Relaxed structures from a DFT study of GaSb (F-43m); in shear on (111) along [-1-12]

They can include metastable forms, forms that only their symmetry keeps from distorting, and reference structures, such as a clean host or a free molecule. Many lattices were held, and may come from another functional.

The crystal (GaSb), relaxed in r2SCAN with its shear strain held at 1.4% and its other strains free:
{"group": "Cm", "cell": {"a": 7.526, "b": 4.331, "c": 4.312, "beta": 124.77}, "sites": [["Ga", "2a", 0.4997, 0.5, 0], ["Sb", "2a", 0.2503, 0, 0.75]]}

The crystal (GaSb), relaxed in r2SCAN with its shear strain held at 3.5% and its other strains free:
{"group": "Cm", "cell": {"a": 7.542, "b": 4.321, "c": 4.274, "beta": 124.0}, "sites": [["Ga", "2a", 0.4993, 0.5, 0.0002], ["Sb", "2a", 0.2507, 0, 0.7498]]}

The crystal (GaSb), relaxed in r2SCAN with its shear strain held at 7% and its other strains free:
{"group": "Cm", "cell": {"a": 7.56, "b": 4.305, "c": 4.213, "beta": 122.64}, "sites": [["Ga", "2a", 0.4986, 0.5, 0.0008], ["Sb", "2a", 0.2514, 0, 0.7492]]}

The crystal (GaSb), relaxed in r2SCAN with its shear strain held at 10.5% and its other strains free:
{"group": "Cm", "cell": {"a": 7.563, "b": 4.293, "c": 4.155, "beta": 121.14}, "sites": [["Ga", "2a", 0.4977, 0.5, 0.0019], ["Sb", "2a", 0.2523, 0, 0.7481]]}

The crystal (GaSb), relaxed in r2SCAN with its shear strain held at 14% and its other strains free:
{"group": "Cm", "cell": {"a": 7.552, "b": 4.284, "c": 4.102, "beta": 119.52}, "sites": [["Ga", "2a", 0.4968, 0.5, 0.0036], ["Sb", "2a", 0.2532, 0, 0.7464]]}

The crystal (GaSb), relaxed in r2SCAN with its shear strain held at 17.5% and its other strains free:
{"group": "Cm", "cell": {"a": 7.535, "b": 4.279, "c": 4.053, "beta": 117.82}, "sites": [["Ga", "2a", 0.4956, 0.5, 0.0054], ["Sb", "2a", 0.2544, 0, 0.7446]]}

The crystal (GaSb), relaxed in r2SCAN with its shear strain held at 21% and its other strains free:
{"group": "Cm", "cell": {"a": 7.508, "b": 4.274, "c": 4.009, "beta": 116.02}, "sites": [["Ga", "2a", 0.4943, 0.5, 0.0075], ["Sb", "2a", 0.2557, 0, 0.7425]]}

The crystal (GaSb), relaxed in r2SCAN with its shear strain held at 24.5% and its other strains free:
{"group": "Cm", "cell": {"a": 7.476, "b": 4.274, "c": 3.968, "beta": 114.16}, "sites": [["Ga", "2a", 0.4925, 0.5, 0.0095], ["Sb", "2a", 0.2575, 0, 0.7405]]}

The crystal (GaSb), relaxed in r2SCAN with its shear strain held at 28% and its other strains free:
{"group": "Cm", "cell": {"a": 7.445, "b": 4.278, "c": 3.925, "beta": 112.31}, "sites": [["Ga", "2a", 0.4901, 0.5, 0.011], ["Sb", "2a", 0.2599, 0, 0.739]]}

The crystal (GaSb), relaxed in r2SCAN with its shear strain held at 31.5% and its other strains free:
{"group": "Cm", "cell": {"a": 7.417, "b": 4.285, "c": 3.872, "beta": 110.51}, "sites": [["Ga", "2a", 0.013, 0, 0.9876], ["Sb", "2a", 0.237, 0.5, 0.2624]]}

The crystal (GaSb), relaxed in r2SCAN with its shear strain held at 29.75% and its other strains free:
{"group": "Cm", "cell": {"a": 7.431, "b": 4.281, "c": 3.901, "beta": 111.4}, "sites": [["Ga", "2a", 0.4886, 0.5, 0.0116], ["Sb", "2a", 0.2614, 0, 0.7384]]}

The crystal (GaSb), relaxed in r2SCAN with its shear strain held at 26.76% and its other strains free:
{"group": "Cm", "cell": {"a": 7.454, "b": 4.276, "c": 3.94, "beta": 112.96}, "sites": [["Ga", "2a", 0.491, 0.5, 0.0106], ["Sb", "2a", 0.259, 0, 0.7394]]}

The crystal (GaSb), relaxed in PBEsol with its shear strain held at 1.4% and its other strains free:
{"group": "Cm", "cell": {"a": 7.498, "b": 4.316, "c": 4.296, "beta": 124.77}, "sites": [["Ga", "2a", 0.4996, 0.5, 0], ["Sb", "2a", 0.2504, 0, 0.75]]}

The crystal (GaSb), relaxed in PBEsol with its shear strain held at 3.5% and its other strains free:
{"group": "Cm", "cell": {"a": 7.515, "b": 4.304, "c": 4.258, "beta": 124.01}, "sites": [["Ga", "2a", 0.4992, 0.5, 0.0002], ["Sb", "2a", 0.2508, 0, 0.7498]]}

The crystal (GaSb), relaxed in PBEsol with its shear strain held at 7% and its other strains free:
{"group": "Cm", "cell": {"a": 7.53, "b": 4.29, "c": 4.197, "beta": 122.63}, "sites": [["Ga", "2a", 0.4984, 0.5, 0.0008], ["Sb", "2a", 0.2516, 0, 0.7492]]}

The crystal (GaSb), relaxed in PBEsol with its shear strain held at 10.5% and its other strains free:
{"group": "Cm", "cell": {"a": 7.533, "b": 4.277, "c": 4.139, "beta": 121.14}, "sites": [["Ga", "2a", 0.4975, 0.5, 0.0021], ["Sb", "2a", 0.2525, 0, 0.7479]]}

The crystal (GaSb), relaxed in PBEsol with its shear strain held at 14% and its other strains free:
{"group": "Cm", "cell": {"a": 7.524, "b": 4.27, "c": 4.085, "beta": 119.54}, "sites": [["Ga", "2a", 0.4965, 0.5, 0.0037], ["Sb", "2a", 0.2535, 0, 0.7463]]}

The crystal (GaSb), relaxed in PBEsol with its shear strain held at 17.5% and its other strains free:
{"group": "Cm", "cell": {"a": 7.501, "b": 4.265, "c": 4.034, "beta": 117.82}, "sites": [["Ga", "2a", 0.4952, 0.5, 0.0058], ["Sb", "2a", 0.2548, 0, 0.7442]]}

The crystal (GaSb), relaxed in PBEsol with its shear strain held at 21% and its other strains free:
{"group": "Cm", "cell": {"a": 7.474, "b": 4.261, "c": 3.987, "beta": 116.04}, "sites": [["Ga", "2a", 0.4937, 0.5, 0.0081], ["Sb", "2a", 0.2563, 0, 0.7419]]}

The crystal (GaSb), relaxed in PBEsol with its shear strain held at 28% and its other strains free:
{"group": "Cm", "cell": {"a": 7.4, "b": 4.27, "c": 3.879, "beta": 112.41}, "sites": [["Ga", "2a", 0.4888, 0.5, 0.0128], ["Sb", "2a", 0.2612, 0, 0.7372]]}

The crystal (GaSb), relaxed in PBEsol with its shear strain held at 26.25% and its other strains free:
{"group": "Cm", "cell": {"a": 7.419, "b": 4.266, "c": 3.91, "beta": 113.3}, "sites": [["Ga", "2a", 0.4902, 0.5, 0.0115], ["Sb", "2a", 0.2598, 0, 0.7385]]}

The crystal (GaSb), relaxed in PBEsol with its shear strain held at 24.5% and its other strains free:
{"group": "Cm", "cell": {"a": 7.438, "b": 4.264, "c": 3.937, "beta": 114.21}, "sites": [["Ga", "2a", 0.4916, 0.5, 0.0104], ["Sb", "2a", 0.2584, 0, 0.7396]]}

The crystal (GaSb), relaxed in RPBE with its shear strain held at 1.4% and its other strains free:
{"group": "Cm", "cell": {"a": 7.707, "b": 4.437, "c": 4.417, "beta": 124.76}, "sites": [["Ga", "2a", 0.4998, 0.5, 0.0001], ["Sb", "2a", 0.2502, 0, 0.7499]]}

The crystal (GaSb), relaxed in RPBE with its shear strain held at 3.5% and its other strains free:
{"group": "Cm", "cell": {"a": 7.723, "b": 4.427, "c": 4.378, "beta": 123.99}, "sites": [["Ga", "2a", 0.4993, 0.5, 0.0002], ["Sb", "2a", 0.2507, 0, 0.7498]]}

The crystal (GaSb), relaxed in RPBE with its shear strain held at 7% and its other strains free:
{"group": "Cm", "cell": {"a": 7.738, "b": 4.413, "c": 4.315, "beta": 122.61}, "sites": [["Ga", "2a", 0.4985, 0.5, 0.0008], ["Sb", "2a", 0.2515, 0, 0.7492]]}

The crystal (GaSb), relaxed in RPBE with its shear strain held at 10.5% and its other strains free:
{"group": "Cm", "cell": {"a": 7.744, "b": 4.401, "c": 4.256, "beta": 121.13}, "sites": [["Ga", "2a", 0.4978, 0.5, 0.0018], ["Sb", "2a", 0.2522, 0, 0.7482]]}

The crystal (GaSb), relaxed in RPBE with its shear strain held at 14% and its other strains free:
{"group": "Cm", "cell": {"a": 7.736, "b": 4.394, "c": 4.201, "beta": 119.53}, "sites": [["Ga", "2a", 0.4968, 0.5, 0.0032], ["Sb", "2a", 0.2532, 0, 0.7468]]}

The crystal (GaSb), relaxed in RPBE with its shear strain held at 17.5% and its other strains free:
{"group": "Cm", "cell": {"a": 7.712, "b": 4.393, "c": 4.15, "beta": 117.8}, "sites": [["Ga", "2a", 0.4954, 0.5, 0.005], ["Sb", "2a", 0.2546, 0, 0.745]]}

The crystal (GaSb), relaxed in RPBE with its shear strain held at 21% and its other strains free:
{"group": "Cm", "cell": {"a": 7.689, "b": 4.39, "c": 4.105, "beta": 116.03}, "sites": [["Ga", "2a", 0.4941, 0.5, 0.007], ["Sb", "2a", 0.2559, 0, 0.743]]}

The crystal (GaSb), relaxed in RPBE with its shear strain held at 24.5% and its other strains free:
{"group": "Cm", "cell": {"a": 7.664, "b": 4.392, "c": 4.059, "beta": 114.23}, "sites": [["Ga", "2a", 0.4921, 0.5, 0.0082], ["Sb", "2a", 0.2579, 0, 0.7418]]}

The crystal (GaSb), relaxed in RPBE with its shear strain held at 28% and its other strains free:
{"group": "Cm", "cell": {"a": 7.636, "b": 4.397, "c": 4.013, "beta": 112.4}, "sites": [["Ga", "2a", 0.4896, 0.5, 0.0095], ["Sb", "2a", 0.2604, 0, 0.7405]]}

The crystal (GaSb), relaxed in RPBE with its shear strain held at 31.5% and its other strains free:
{"group": "Cm", "cell": {"a": 7.609, "b": 4.408, "c": 3.958, "beta": 110.62}, "sites": [["Ga", "2a", 0.0135, 0, 0.9895], ["Sb", "2a", 0.2365, 0.5, 0.2605]]}

The crystal (GaSb), relaxed in RPBE with its shear strain held at 26.18% and its other strains free:
{"group": "Cm", "cell": {"a": 7.647, "b": 4.395, "c": 4.035, "beta": 113.35}, "sites": [["Ga", "2a", 0.4909, 0.5, 0.009], ["Sb", "2a", 0.2591, 0, 0.741]]}
